LAK on r2SCAN geometries run on amorphous 1:3:6 indium-gallium-zinc oxide, O atom (bonded to 1 Ga and 3 Zn; 3.06 Å from the defect) at interstitial H (charge +1; as a hydroxyl; nearest metals Zn at 2.2 Å, Zn at 2.4 Å, Ga at 2.4 Å, In at 2.7 Å and Zn at 2.8 Å) (remark: such values missed their lab check; a learned potential made the glass) finished: quadrupole coupling C_Q of ¹⁷O = 3.51 MHz
ωB97M(2) with measured sublimation enthalpies run on the reaction Ru(hfac)2(CO)2(g) + 6 HCOOH(g) → Ru(s) + 18 CO(g) + H2(g) + 12 HF(g), hfac: hexafluoroacetylacetonate (remark: the same calculation in ωB97M-V missed its lab check) finished: reaction enthalpy at 298 K = 6.48 eV
r2SCAN molecular dynamics run on aminated monoclinic HfO2(001), with 3.8 bridging NH2 and 3.8 bridging OH per nm², then modified (NH2 replaced by Br: 0.9 per nm²), recoil ejection of Br from the surface, Br atom 0.19 Å below the topmost atom, with 1 Br-Hf bond to the surface, 5.912 eV recoil along the outward surface normal, 1.06 nm² cell, 0 K, single trajectory finished: greatest force pulling the Br back = 1.25 eV/Å, rise of the Br at the greatest force = 0.71 Å, angle of its flight from the normal (as the Br comes clear) = 4 degrees, kinetic energy of its lateral motion (as the Br comes clear) = 0.01 eV, kinetic energy of the slab (as the Br comes clear) = 0.14 eV, largest displacement in the slab (as the Br comes clear) = 0.64 Å
ωB97M-V//ωB97X-D3(BJ) run on gas-phase dissociation ScCl2(NHtBu)⁻ → ScCl(NHtBu)⁻ (rearranged) + Cl (remark: not checked against measurements) finished: dissociation energy at 0 K = 5.48 eV
TASK run on near-interface N_O in an a-Al2O3/a-InGaZnO4 stack, 6.5 Å into the a-InGaZnO4 from interface 1 (remark: one site in one model; shallow levels aren't counted; includes a wider rearrangement of the stack; a more oxidized form may be more stable; its depth differs with its charge) finished: stable charge with the Fermi level at the VBM of amorphous InGaZnO4 = 5 e
r2SCAN+rVV10 in VASP run on PH3 adsorbed on the clean m-WO3(001) surface, associative (non-dissociative) adsorption at 0.92 nm⁻² (remark: not checked against measurements) finished: adsorption energy (negative if bound) = -0.91 eV
r2SCAN+rVV10 with HSE06 band edges run on rock salt lead monoselenide, Sb on the Se site (Sb_Se) (remark: this method missed its lab check) finished: highest stable charge = 0.00 e, lowest stable charge = -1 e
HSE06 on r2SCAN geometries run on amorphous 10:1:1 indium-gallium-zinc oxide, O atom (bonded to 4 In; 3.62 Å from the defect) at interstitial H (charge -1; as a hydroxyl; nearest metals Ga at 2.7 Å, Zn at 2.7 Å, In at 2.8 Å, In at 3.0 Å and In at 3.2 Å) (remark: such values missed their lab check; a learned potential made the glass; it may ionize in a larger cell; metals trap two of the electrons, and in HSE06 such forms are almost never as stable as charge +1; includes a lasting rearrangement of the glass) finished: quadrupole coupling C_Q of ¹⁷O = 2.53 MHz
CCSD(T)//ωB97X-D3(BJ) run on ion-pair production in the gas phase (e + Fe(CO)(NO)2 → Fe(CO)(NO)⁺ + NO⁻ + e) (remark: not checked against measurements; a ground state's spin is unsure) finished: thermochemical threshold energy at 0 K = 9.18 eV
r²SCAN run on wurtzite Al0.67Sc0.33N with 8.33% Ca and 8.33% Ti on the cation sublattice, zero external stress, single Al24Sc16Ti4Ca4N48 SQS cell, concerted ferroelectric switching via layered hexagonal geometry (remark: not checked against measurements) finished: switching barrier = 67.8 meV per formula unit, energy of the reversed state relative to the start, with the dopants left in place = 20.6 meV per formula unit, spontaneous polarization (half the charge switched along c) = 99.2 μC/cm²
r²SCAN run on polar orthorhombic Hf0.5Zr0.5O2 (space group 29) with cation-site Cr at 18.8% and compensating O vacancies on 4.69% of the O sublattice, 0 GPa, one Hf13Zr13Cr6O61 quasirandom supercell, spatially uniform +P to −P switching, tetragonal pathway (remark: not checked against measurements; an electronic state is unsure; the tetragonal structure is no minimum here, so the path may pass by others) finished: energy of the reversed state relative to the start, with the dopants left in place = 66.3 meV per formula unit, spontaneous polarization (half the charge switched along c) = 34.5 μC/cm²
HSE06 run on HfZrO4 in Pc, La on Hf's site next to interstitial H, polar orthorhombic phase, Hf and Zr in alternate (001) planes, charge +1, spin 1/2, about C1 symmetry, nucleus: Hf with 7 O at 2.03 to 2.25 Å, 2.09 Å from the atom with the most spin (remark: a lower, rearranged state exists; the isotropic part lacks core polarization) finished: isotropic ¹⁷⁷Hf hyperfine coupling a = -25.4 MHz, axial ¹⁷⁷Hf hyperfine coupling b (A∥ = a + 2b) = -0.88 MHz
HSE06 (relaxed in HSE06) + transition-state theory with r2SCAN prefactors run on H-occupied O vacancy in amorphous In-W oxide with In:W = 5:1, site-averaged (remark: a learned potential made the glass; not checked against measurements; in r2SCAN it would probably ionise first at some sites) finished: log10 of the lowest-barrier hop's rate per second (charge +1, H moves among the metals, at 100 °C) = -3.4, log10 of the lowest-barrier hop's rate per second (charge +1, H moves among the metals, at 250 °C) = 1.4, log10 of the lowest-barrier hop's rate per second (charge +1, H moves among the metals, at 400 °C) = 4.1
HSE06 run on hafnon (hafnium(IV) silicate), P–Ti complex (P_Si–Ti_Hf), charge -1, spin 1, about Cs symmetry, nucleus: O with 1 Si at 1.60 Å, 1 Hf at 2.12 Å and 1 Ti at 2.13 Å, 2.13 Å from the atom with the most spin finished: isotropic ¹⁷O hyperfine coupling a = 5.45 MHz, axial ¹⁷O hyperfine coupling b (A∥ = a + 2b) = -0.17 MHz, quadrupole coupling eQVzz/h of ¹⁷O = -2.91 MHz, field-gradient asymmetry η = 0.64, net spin on the atom (in its Voronoi cell) = 0.042 electrons, net s spin on the atom (in its PAW sphere) = -0.001 electrons
RPBE//rev-vdW-DF2 run on Ta(CH3)3Cl2(ads) → Ta(CH2)(CH3)2Cl2(ads) + H(ads) on Al3Ta(110) (Al termination, Cl precoverage 7.2 nm⁻²), surface cell area 1.4 nm² (remark: the layer has a lower arrangement that the search missed; the surface itself rearranges; counts from the reactant's rearranged layer; may include a further rebuilding of the surface; a lower path may have been missed) finished: energy of the transition state relative to the gas-phase reactant = 2.43 eV
HSE06 on r2SCAN geometries run on amorphous 3:1:2 indium-gallium-zinc oxide, H on metal at an O vacancy holding one H (charge -1; with two electrons trapped on metals) (remark: such values missed their lab check, which had only other elements; a learned potential made the glass; most sites may ionize in a larger cell; some sites aren't minima in HSE06; some sites include a lasting rearrangement of the glass; most sites are probably less stable than at charge +1) finished: size of the quadrupole coupling C_Q of ²H (mean over 22 sites) = 0.059 MHz, size of the quadrupole coupling C_Q of ²H (lowest of 22 sites) = 0.038 MHz, size of the quadrupole coupling C_Q of ²H (highest of 22 sites) = 0.088 MHz, scatter (1σ) of the size of the quadrupole coupling C_Q of ²H (over 22 sites) = 0.015 MHz, size of the quadrupole coupling C_Q of ²H (mean over the 5 sites where it's bonded to 2 In) = 0.055 MHz, size of the quadrupole coupling C_Q of ²H (mean over the 6 sites where it's bonded to 1 In and 1 Zn) = 0.062 MHz